{"compound": "IrCu", "space_group": "P4/mmm", "system": "constrained to the NiCu lattice", "method": "WC", "near-Fermi-level density of states (DOS, window half-width ≈ 0.2 eV) [states/eV per atom]": 1.115, "mean magnitude of the group velocity on the Fermi surface [10⁵ m/s]": 4.488}
{"compound": "Ba₂InTaO₆", "space_group": "P4/mmm", "method": "PBEsol", "V/N [Å³/atom]": 14}
{"compound": "FeCo₃", "space_group": "Cmmm", "method": "EAM (force field)", "V/N [Å³/atom]": 11}
{"compound": "SrSc2ZrO6", "space_group": "R32", "method": "rigid-ion Morse (force field)", "V/N [Å³/atom]": 13}
{"compound": "Li3Co2NiO6", "space_group": "C2/m", "system": "+0.8% biaxial strain in the (001) plane", "method": "PBEsol", "remark": "doubtful", "near-Fermi-level density of states (DOS, window half-width ≈ 0.4 eV) [states/eV per atom]": 0.435}
{"compound": "LaBiAl₂O₆", "space_group": "R32", "method": "HSE06@PBE", "calculated VBM–CBM gap [eV]": 4.0}
{"compound": "MgTaNbO6", "space_group": "P42nm", "system": "+0.75% biaxial strain in the (001) plane", "method": "HSE06@PBE", "calculated VBM–CBM gap [eV]": 4.4}
{"compound": "Ba₂CrSn₂O₈", "space_group": "P4bm", "method": "PBE+U", "maximum local spin moment [Bohr magnetons]": 2.220}
{"compound": "CdCo4O5", "space_group": "I-4m2", "method": "PET-OMat-S (machine-learned potential)", "V/N [Å³/atom]": 13}
{"compound": "Li₅AgCl₆", "space_group": "P3̄m1", "system": "uniaxial [11̄00] strain of -3%", "method": "HSE06@PBE", "calculated lowest direct band-gap energy E_dir [eV]": 5.019}
{"compound": "ZrNbSi2", "space_group": "Pmc21", "method": "r²SCAN", "near-Fermi-level density of states (DOS, window half-width ≈ 0.4 eV) [states/eV per atom]": 0.428}
{"compound": "SiGe", "space_group": "P3m1", "system": "at 1 GPa", "method": "PET-OMat-S (machine-learned potential)", "V/N [Å³/atom]": 22}